reconstruction of the F-bearing fluorinated (-111) facet of m-HfO2, after HF adsorption (4.6 molecules nm⁻²), reaction HF(g) → HF(surface, split or whole), 1.31 nm² cell; HSE06//r2SCAN+rVV10 (remark: not checked against measurements; a rebuilt layer, which a real surface needn't reach); average reaction energy from zero to this coverage: -1.12 eV; mean reaction energy between 3.1 nm⁻² and this coverage: -0.96 eV
Br-capped Si(100)-(2×1) dimer surface, one Br per dimer atom, after F substitution of 6.8 Br per square nanometre, reaction Br(surface) + 1/2 F2(g) → F(surface) + 1/2 Br2(g), 1.18 nm² cell; rev-vdW-DF2//r2SCAN+rVV10 (remark: r2SCAN+rVV10 missed its lab check on metals); average reaction energy from zero to this coverage: -2.35 eV
initially bare tetragonal SrTiO3(001), TiO2-ended, after replacing 14.9 O per nm² by S, reaction O(surface) + 1/2 S2(g) → S(surface) + 1/2 O2(g), 1.21 nm² cell; HSE06//r2SCAN+rVV10 (remark: not checked against measurements; a rebuilt layer, which a real surface needn't reach); average reaction energy from zero to this coverage: 1.78 eV
initially unpassivated GaAs(110) with bromine adsorbed to an areal density of 8.9 atoms/nm², reaction Br(g) → Br(surface), 1.35 nm² cell; HSE06//r2SCAN+rVV10 (remark: r2SCAN+rVV10 missed its lab check on metals; a rebuilt layer, which a real surface needn't reach); average reaction energy from zero to this coverage: -2.44 eV
S/Au(100) with 8.9 S atoms nm⁻² adsorbed on the originally clean surface, reaction H2S(g) → S(surface) + H2(g), 1.34 nm² cell; RPBE//r2SCAN+rVV10 (remark: r2SCAN+rVV10 missed its lab check; a rebuilt layer, which a real surface needn't reach); average reaction energy from zero to this coverage: 0.18 eV
(0001)-oriented α-phase Al2O3 (initially adsorbate-free) with 2 Br substituted per O removed, at 2.9 O removed per nm², reaction O(surface) + Br2(g) → 2 Br(surface) + 1/2 O2(g), 1.37 nm² cell; r2SCAN+rVV10 (remark: not checked against measurements; a rebuilt layer, which a real surface needn't reach); average reaction energy from zero to this coverage: -0.21 eV
N/W(110) with 3.5 N atoms nm⁻² adsorbed on the originally clean surface, reaction NH3(g) → N(surface) + 3/2 H2(g), 0.85 nm² cell; rev-vdW-DF2//r2SCAN+rVV10 (remark: r2SCAN+rVV10 missed its lab check); average reaction energy from zero to this coverage: -1.23 eV
(101) surface of anatase TiO2, initially clean, following adsorption of 7.8 HCl nm⁻², reaction HCl(g) → HCl(surface, split or whole), 1.16 nm² cell; RPBE//r2SCAN+rVV10 (remark: not checked against measurements; a rebuilt layer, which a real surface needn't reach); average reaction energy from zero to this coverage: -0.32 eV; mean reaction energy between 5.2 nm⁻² and this coverage: 0.03 eV
F/Ir(100) with 13.6 F atoms nm⁻² adsorbed on the originally clean surface, reaction HF(g) → F(surface) + 1/2 H2(g), 1.18 nm² cell; rev-vdW-DF2//r2SCAN+rVV10 (remark: r2SCAN+rVV10 missed its lab check); average reaction energy from zero to this coverage: 0.21 eV
N/Mo(211) with 12.4 N atoms nm⁻² adsorbed on the originally clean surface, reaction NH3(g) → N(surface) + 3/2 H2(g), 0.97 nm² cell; r2SCAN+rVV10 (remark: this method missed its lab check; a rebuilt layer, which a real surface needn't reach; r2SCAN+rVV10's magnetism here may be an artefact); average reaction energy from zero to this coverage: -0.60 eV
initially unpassivated GaN(10-10) with fluorine adsorbed to an areal density of 12.2 atoms/nm², reaction 1/2 F2(g) → F(surface), 0.99 nm² cell; rev-vdW-DF2//r2SCAN+rVV10 (remark: not checked against measurements; a rebuilt layer, which a real surface needn't reach; this coverage is unstable against its neighbours, or a lower structure was missed); mean reaction energy between 8.1 nm⁻² and this coverage: -2.59 eV
bare m-ZrO2(001) in a rearranged geometry after 1:2 exchange of oxygen for fluorine at 2.8 O sites/nm², reaction O(surface) + 2 HF(g) → 2 F(surface) + H2O(g), 1.07 nm² cell; r2SCAN+rVV10 (remark: not checked against measurements); average reaction energy from zero to this coverage: -2.84 eV; mean reaction energy between 0.9 nm⁻² and this coverage: -2.73 eV